We ran DFT-HSE06 on the (010) surface of Ti3VC2N2 (C2/m) (7.5 Å film) (remark: doubtful: the average over energy may be far from the value at the Fermi level itself, and can even change the other way) and found that its density of states within about 0.2 eV of the Fermi level is 0.349 states/eV per atom.
We ran r2SCAN+rVV10 on orthorhombic Pd₂Ni (Immm) and found that its density of states within about 0.2 eV of the Fermi level is 1.150 states/eV per atom, its mean Fermi velocity is 3.055 10⁵ m/s, its spin polarisation near the Fermi level is -78.34 % and its largest spin moment on one atom is 1.056 μB.
When the (101̄0) hexagonal EuCdSn surface (P6₃mc) (16.9 Å thick film) is calculated with DFT-r2SCAN (remark: doubtful), the density of states within about 0.2 eV of the Fermi level is 1.929 states/eV per atom.
We ran DFT-PBEsol on the (110) cubic NiCuTe surface (F4̄3m) (6.1 Å thick film) and found that its density of states within about 0.2 eV of the Fermi level is 0.806 states/eV per atom.
When a (001)-cut slab of TiTa₂W₈ (thickness ≈ 14 Å, indices referred to the ordered cell, Nb substituted for the outermost W) is calculated with WC, the density of states within about 0.2 eV of the Fermi level is 0.749 states/eV per atom.
We ran AM05 on the (11-20) surface of LaCo2 (P6/mmm) (5.8 Å film) and found that its density of states within about 0.2 eV of the Fermi level is 1.587 states/eV per atom, its spin polarisation near the Fermi level is -52.06 % and its largest spin moment on one atom is 1.260 μB.
We ran DFT-r2SCAN on a (001)-cut slab of Ta₄Mo (t_film ≈ 8 Å, surface ∥ parent {100}_cubic, outermost Ta → Nb) and found that its density of states within about 0.2 eV of the Fermi level is 1.127 states/eV per atom.
When the (001) tetragonal V₄Rh₄Co surface (I4/mmm) (7.3 Å thick film) is calculated with DFT-HSE06, the density of states within about 0.2 eV of the Fermi level is 0.891 states/eV per atom.
We ran DFT-r2SCAN on hexagonal LaRhGe (P6₃/mmc) and found that its density of states within about 0.2 eV of the Fermi level is 0.882 states/eV per atom.
When the (010) monoclinic Zr₂IrP surface (P2₁/m) (7.6 Å thick film) is calculated with DFT-HSE06, the density of states within about 0.2 eV of the Fermi level is 0.442 states/eV per atom.
We ran HSEsol+SOC on trigonal TiVMo₂N₄ (P3m1) and found that its density of states within about 0.2 eV of the Fermi level is 0.360 states/eV per atom.
When the (100) orthorhombic CaRuGa₂ surface (Pnma) (7.3 Å thick film) is calculated with r2SCAN+SOC, the density of states within about 0.2 eV of the Fermi level is 0.482 states/eV per atom.
We ran DFT-PBEsol on the (100) surface of Ag2CuSnSe4 (I-42m) (11.4 Å film) and found that its density of states within about 0.2 eV of the Fermi level is 0.413 states/eV per atom.
When the (001) monoclinic Pd₆Au₂Ag surface (C2/m) (7.9 Å thick film) is calculated with DFT-PBEsol, the density of states within about 0.2 eV of the Fermi level is 1.264 states/eV per atom.
When Ta2MoMn (P4/mmm) is calculated with rev-vdW-DF2, the density of states within about 0.2 eV of the Fermi level is 0.694 states/eV per atom and the mean Fermi velocity is 4.489 10⁵ m/s.
When the (110) surface of RhPtGe (F-43m) (6.1 Å film) is calculated with DFT-r2SCAN, the density of states within about 0.2 eV of the Fermi level is 0.772 states/eV per atom.
When the (010) orthorhombic TiNbNi surface (Ima2) (9.1 Å thick film) is calculated with DFT-HSE06, the density of states within about 0.2 eV of the Fermi level is 0.825 states/eV per atom.
We ran DFT-PBEsol on the (101) surface of ZrW4Mo5 (P4/mmm) (6.2 Å film) (remark: doubtful) and found that its density of states within about 0.2 eV of the Fermi level is 0.918 states/eV per atom.
We ran r2SCAN+SOC on the (001) surface of Pd2Au2Ag3 (C2/m) (12.5 Å film) and found that its density of states within about 0.2 eV of the Fermi level is 0.273 states/eV per atom.
We ran r2SCAN+SOC on the (010) orthorhombic La₅AuSn₂ surface (Pbam) (12.8 Å thick film) and found that its density of states within about 0.2 eV of the Fermi level is 0.711 states/eV per atom.
When the (100) tetragonal AgCu₂Al₄ surface (I4mm) (5.5 Å thick film) is calculated with DFT-HSE06 (remark: doubtful: the cells may differ in a second way, such as a distortion that only some of them made, so their differences needn't come from the stated change), the density of states within about 0.2 eV of the Fermi level is 0.261 states/eV per atom.
When hexagonal CaMgIn (P6̄2m) is calculated with r2SCAN-L (remark: doubtful), the density of states within about 0.2 eV of the Fermi level is 0.566 states/eV per atom.
When tetragonal Rh₄Pt₅Zn (P4/mmm) is calculated with DFT (LDA), the density of states within about 0.2 eV of the Fermi level is 1.516 states/eV per atom.
We ran r2SCAN+rVV10 on the (100) tetragonal YZnNiGe₂ surface (I4̄m2) (6.0 Å thick film) (remark: doubtful) and found that its density of states within about 0.2 eV of the Fermi level is 0.514 states/eV per atom.